First-principles data

r²SCAN predicts that the coincidence interface of Ir(111) with N-terminated WC-type TaN(0001) (16:13 surface unit cells, twist angle 13.9°, in-plane strain in TaN of 2.7% and 2.7%) (remark: an idealized interface) has a lowest formation energy of an interfacial Ir vacancy (against bulk Ir) of 0.72 eV and a lowest formation energy of an interfacial Ir interstitial (against bulk Ir) of 0.19 eV. r²SCAN predicts that the coincidence interface of Ir(111) with N-terminated wurtzite AlN(000-1) (4:3 surface unit cells, twist angle 30°, in-plane strain in AlN of 1% and 1%) (remark: an idealized interface) has a lowest formation energy of an interfacial Ir vacancy (against bulk Ir) of 1.85 eV and a lowest formation energy of an interfacial Ir interstitial (against bulk Ir) of 0.6 eV.